Task: estimate the r²SCAN+rVV10 result for BaLi<sub>4</sub>Se<sub>3</sub> (R-3m, #166).
Answer: net spin moment 0.0 μB per atom

Q: What does PBEsol give for NiS (P2<sub>1</sub>3, #198)?
A: The mass density is 5.20 g/cc, the formation energy with respect to competing phases is 61 meV atom⁻¹ and the DOS at E<sub>F</sub> is 1.00 per eV per atom.
Experimentally, NiS (millerite, R3m) has a density of 5.374 g/cm³ (at STP).

Q: What does r2SCAN give for Si (P42/ncm)?
A: The net spin moment is 0.0 μB per atom.

Q: What does an index that was given by hand give for B19 IrW (Pmma, #51) (gap: HSE06) (remark: with an index that was given by hand)?
A: The two-pitch best-focus delta of the mask is 6.7 nm, the absorber thickness for OD = 3 at λ = 193 nm is 36 nm, the dense-line contrast of the mask is 92.8 % and the thin-film refractive index (n) at λ = 193 nm is 2.10.

Task: estimate the r²SCAN+rVV10, from the Fermi surface result for AsBaSr<sub>2</sub> (R-3m, #166).
Answer: ⟨ħω_p⟩ 1.13 eV

Q: What does r2SCAN give for Al<sub>2</sub>O<sub>3</sub> (Pbam, #55)?
A: The net spin moment is 0.0 μB per atom.

Task: estimate the Boltzmann equation in r²SCAN+U result for O<sub>4</sub>WZr (R-3m, #166) (temperature: 300) (remark: without scattering by spins).
Answer: κ<sub>l</sub>,avg (300 K, phonon BTE, r2SCAN+U) 16.45 W/m-K, smallest principal value of the lattice thermal conductivity tensor at room temperature from the Boltzmann transport equation with r²SCAN+U 15.08 W/m-K and ratio of κ<sub>ph</sub> along the most conductive direction to that along the least conductive (300 K, Boltzmann equation, r²SCAN+U) 1.14

Task: estimate the r2SCAN result for BSc<sub>2</sub>SeSi (P-6m2, #187).
Answer: mass density 4.35 g/cc, formation energy with respect to competing phases 85 meV atom⁻¹, cohesive energy of the solid 5.42 eV/atom and DOS at E<sub>F</sub> 0.30 per eV per atom

Task: estimate the r2SCAN result for the (4-3-11) facet of Nb<sub>6</sub>Zr (R-3, #148).
Answer: E<sub>surf</sub> 2.2 J/m2

Task: estimate the r²SCAN+rVV10 result for the (01-12) facet of Cu<sub>3</sub>IIn<sub>7</sub>Te<sub>12</sub>Tl (R3, #146).
Answer: E<sub>surf</sub> 0.4 J/m2

Task: estimate the Boltzmann equation in the hybrid HSE06 result for Tl2Ag2HgZn3As4Se12 (C2) (temperature: 300).
Answer: average κ<sub>L</sub> at room temperature (HSE06, BTE) 0.25 W/m-K, phonon thermal conductivity κ<sub>ph</sub> in the direction where it is lowest, from the Boltzmann equation with HSE06 at room temperature 0.24 W/m-K, ratio of maximum to minimum directional lattice thermal conductivity at room temperature from the Boltzmann transport equation with HSE06 1.06, average phonon linewidth-to-frequency ratio at room temperature from the Boltzmann transport equation with HSE06 6.57 % and coherence fraction κ<sub>C</sub>/κ<sub>L</sub> at room temperature (HSE06, BTE) 62.85 %

Task: estimate the r2SCAN result for Fe₂H₁₂Li₂ScSm (I4̄2d, No. 122) (temperature: 300).
Answer: phonon thermal conductivity along the c axis at room temperature from r2SCAN Boltzmann transport calculations 2.80 W/m-K

Q: What does OFR2 give for CoNi<sub>3</sub> (P6<sub>3</sub>/mmc, #194)?
A: The formation energy is 0.0 eV/atom.

Q: What does Boltzmann equation in PET-MAD, on a structure that the potential relaxed and DFT didn't give for GaGeRu<sub>4</sub>TaTi (P4/mmm, #123) (temperature: 300)?
A: The mean LTC at room temperature (phonon Boltzmann equation, machine-learned force field) is 17.86 W/m-K, the highest principal lattice thermal conductivity at room temperature from the Peierls–Boltzmann equation with a machine-learned force field is 18.55 W/m-K, the κ<sub>L</sub> along the lowest-κ direction at room temperature (MLIP, BTE) is 16.48 W/m-K, the MLIP-based Boltzmann-transport lattice thermal conductivity anisotropy (highest/lowest direction) at room temperature is 1.13, the Tr(κ<sub>L</sub>)/3 of the isotope-pure crystal at room temperature from the phonon Boltzmann equation with an ML interatomic potential is 21.44 W/m-K and the average phonon linewidth as a percentage of frequency at room temperature from a BTE calculation with a machine learning potential (MLP) is 0.31 %.

Q: What does r2SCAN give for OsRh3Be16Al4 (P3m1)?
A: The atomic volume is 9 Å^3/atom.

Task: estimate the r²SCAN+rVV10 result for PbSe<sub>4</sub>Tl<sub>2</sub>Zr (I-42m, #121).
Answer: net spin moment 0.0 μB per atom

Q: What does r2SCAN give for the (118) facet of PW (I4<sub>1</sub>md, #109)?
A: The E<sub>surf</sub> is 2.0 J/m2.

Task: estimate the r2SCAN result for BeGeN<sub>2</sub> (I-42d, #122) (temperature: 300).
Answer: r2SCAN Boltzmann-transport lattice thermal conductivity κ<sub>l</sub> along the best-conducting direction at room temperature 88.31 W/m-K, Tr(κ<sub>L</sub>)/3 of the isotopically pure material at room temperature (BTE, r2SCAN functional) 95.42 W/m-K, 4ph scattering rate Γ<sub>4ph</sub> normalised by the total rate for heat-carrying modes at room temperature (BTE with r2SCAN force constants) 1.0 %, phonon mean free path at which the normalized cumulative κ<sub>L</sub> reaches 0.5 (BTE with r2SCAN, T = 300 K) 256.8 nm, lattice contribution to the thermal conductivity along a at room temperature (Boltzmann transport, r2SCAN functional) 74.29 W/m-K and lattice thermal conductivity along the b axis at room temperature (BTE, r2SCAN) 74.29 W/m-K

Task: estimate the r2SCAN result for ThAl4C4 (P-3m1).
Answer: formation energy -0.3 eV/atom

Task: estimate the HSE06 result for As<sub>4</sub>GaLi (F222, #22).
Answer: calculated VBM–CBM gap 1.8 eV

Q: What does r2SCAN give for the (01-15) facet of HfMoNb<sub>4</sub>Ti<sub>2</sub> (R-3m, #166)?
A: The E<sub>surf</sub> is 2.3 J/m2.

Q: What does a switching path (energies and Berry phases in r²SCAN+U) give for MgMn2F6 (R3)?
A: The intrinsic ferroelectric switching field E<sub>sw</sub> is 63.4 MV/cm.

Task: estimate the B3LYP, of the electrons alone, at long wavelengths result for Ti3SnO8 (P2/m).
Answer: birefringence 0.500 and optical index n 2.156

Q: What does r2SCAN give for SiO2 (I-42d) (temperature: 600)?
A: The phonon thermal conductivity along the c axis at 600 K from r2SCAN Boltzmann transport calculations is 4.84 W/m-K.

Q: What does r²SCAN, harmonic give for Al<sub>2</sub>Ba<sub>3</sub>O<sub>8</sub>Th (P2<sub>1</sub>, #4)?
A: The lowest zone-center optical phonon frequency from r2SCAN (imaginary modes shown as negative) is 56 1/cm, the largest vibrational wavenumber at the Brillouin-zone centre (r2SCAN, LO shift omitted) is 797 1/cm, the minimum r2SCAN phonon frequency at cell-doubling zone-boundary points (negative if imaginary) is 34 1/cm, the frequency of the leading phonon instability in r²SCAN (negative, 0 if no mode is unstable) is 0 1/cm, the maximum phonon wavenumber at the r2SCAN level is 817 1/cm and the centre of gravity of the r²SCAN vibrational density of states is 320 1/cm.

Q: What does r2SCAN give for CsCuZnTe2 (I-4m2)?
A: The net spin moment is 0.0 μB per atom.

Q: What does r2SCAN give for the (102) facet of PtSb<sub>3</sub>Th (Pbcm, #57)?
A: The electron work function is 4.2 eV.

Q: What does r2SCAN give for WS2 (P63/mmc)?
A: The calculated Kane energy at the minimum direct band gap is 4.34 eV.

Q: What does r2SCAN give for the (113) facet of AgZn<sub>3</sub> (P-4m2, #115)?
A: The E<sub>surf</sub> is 0.9 J/m2.

Task: estimate the r²SCAN+rVV10 result for CdCs<sub>4</sub>HgSn<sub>2</sub> (P-1, #2).
Answer: mass density 4.73 g/cc, formation energy with respect to competing phases 61 meV atom⁻¹ and cohesive energy of the solid 1.79 eV/atom

Q: What does PBEsol give for the (111) facet of Mo<sub>5</sub>Re<sub>4</sub>Ti<sub>2</sub>W<sub>3</sub> (P4/mmm, #123)?
A: The E<sub>surf</sub> is 3.4 J/m2.

Task: estimate the r²SCAN+U result for AlB<sub>2</sub>FeO<sub>6</sub> (R32, #155).
Answer: mass density 3.93 g/cc and formation energy with respect to competing phases 7 meV atom⁻¹